At the HSE06 level, Cu$_{5}$Au$_{5}$Sn$_{2}$ in P2 (at 2.5 GPa) shows a DOS within ~0.4 eV of E$_{F}$ of 0.230 states/eV per atom.